PbTiTeO6 in P-31c by DFT (r2SCAN) -> E_f -1.9 eV atom⁻¹
Na2LiCaCl5 in Cmc21 by r²SCAN+rVV10 -> E_f -2.3 eV atom⁻¹
La4YTe5 in I4/m by r²SCAN+rVV10 -> E_f -1.8 eV atom⁻¹
Zr3RhPt2ZnAl2 in Amm2 by DFT (r2SCAN) -> E_f -1.0 eV atom⁻¹
NiAu3 in I4/mmm by DFT (r2SCAN) -> E_f 0.1 eV atom⁻¹
SrCPH6I3 in Pm by DFT (r2SCAN) -> E_f -0.6 eV atom⁻¹
Ag6MgMo10O33 in P1 by r²SCAN+U -> E_f -1.7 eV atom⁻¹
Ag2Ni2TeO6 in C2/m by r²SCAN+U -> E_f -1.0 eV atom⁻¹
CaCdF4 in P4/mmm by DFT (r2SCAN) -> E_f -3.4 eV atom⁻¹
Ca2SnVO6 in P21/c by r²SCAN+U -> E_f -2.7 eV atom⁻¹
potassium tetrachloroiodate (KICl4) in I4/mcm by r²SCAN+rVV10 -> E_f -1.1 eV atom⁻¹ [measured: KICl4 (monoclinic, H0_10, P21/c): formation enthalpy -570 kJ/mol, or -0.985 eV/atom (298 K)]
C18H10Cl2CuN4 in P-1 by r²SCAN+rVV10 -> E_f 0.0 eV atom⁻¹
Sc6Ir5Sn in Immm by DFT (r2SCAN) -> E_f -1.0 eV atom⁻¹
ZrAu2Zn2 in Cmcm by DFT (r2SCAN) -> E_f -0.4 eV atom⁻¹
W3MoTe2Se6 in P-6m2 by r²SCAN+rVV10 -> E_f -0.5 eV atom⁻¹
Ti8Mo2Ir in C2/m by DFT (r2SCAN) -> E_f -0.3 eV atom⁻¹